Computed values

[HSE06] monoclinic Ba2SrIn2As4 (space group C2/m): unit-cell parameter a = 16.75 angstrom, unit-cell parameter b = 4.353 angstrom, unit-cell parameter c = 7.901 angstrom, volumetric mass density = 5.435 g/cm³, mean distance to the closest neighbouring atom = 2.850 angstrom, lattice angle β of the conventional cell = 109.0 degrees
[TM] orthorhombic La2Au4Ga3Al (space group C222): D(E) averaged from about 0.4 eV below to about 0.4 eV above EF = 0.499 states/eV per atom
[PBEsol] hexagonal Hf2N2Se (space group P6_3/mmc): bulk modulus B0 = 169 GPa
[SevenNet-l3i5 (machine-learned potential)] Mo2C (space group Pbcn): volume = 13 Å3/atom
[TASK] (100)-oriented orthorhombic MgHgS2 surface (space group Pna2_1), 7.1 Å film: VBM depth below vacuum = 6.3 eV
[HSE06] Pd5Zn6 (space group C2/m), (010) surface, 12.8 Å film: D(E) averaged from about 0.2 eV below to about 0.2 eV above EF = 0.245 states/eV per atom
[rMS-RPBEl] L12 TiAl3 (space group Pm-3m), Ir substituting for Al, 1 in 24: D(E) averaged from about 0.4 eV below to about 0.4 eV above EF = 0.452 states/eV per atom
[optPBE-vdW] monoclinic Mn3Co2Pt2Ni5 (space group Pm): D(E) averaged from about 0.4 eV below to about 0.4 eV above EF = 1.287 states/eV per atom, spin polarization near the Fermi level = -8.30 %, maximum local spin moment = 3.265 μ_B
[r2SCAN] tetragonal HfPd2In (space group P4/mmm), neutral V_Pd center, 32-atom cell, from the pure elements: energy of formation = 1.8 eV
[optB86b-vdW] orthorhombic Sr2ZnPAs (space group Cmc2_1): calculated direct band gap = 0.489 eV
[HISS+SOC] (110)-oriented monoclinic BiAlTe3 surface (space group P2_1/m), 11.1 Å film: calculated direct band gap = 1.240 eV
[HSE06] CoAs2O6 (space group P-31m), (10-11) surface, 6.1 Å film (remark: not the ground state): surface formation energy = 1.0 J m-2
[r2SCAN] tetragonal LaCu2BiO2Se2 (space group P4mm), I_Se center (site 2 of 2), 1 in 8: average distance from the impurity site to the 4 nearest atoms = 3.339 angstrom, volume change per atom = 4.912 %
[SCAN+rVV10] monoclinic In3GaAl2As2P4 (space group Cm) (remark: doubtful: it includes the strain energy of another functional's geometry): E_mix (ref. In3GaAl2As6 and In3GaAl2P6, both Cm) = 0.427 meV per atom
[PBEsol] BeHg3Te2S2 (space group Cmm2): volumetric mass density = 7.345 g/cm³, mean distance to the closest neighbouring atom = 2.387 angstrom, unit-cell parameter a = 8.369 angstrom, unit-cell parameter b = 8.567 angstrom, unit-cell parameter c = 5.866 angstrom, mean shortest distance from Te to any other atom = 2.488 angstrom
[PBEsol] (100)-oriented tetragonal Sr2OPo surface (space group P4/nmm), 9.6 Å film: E_vac − E_CBM = 2.3 eV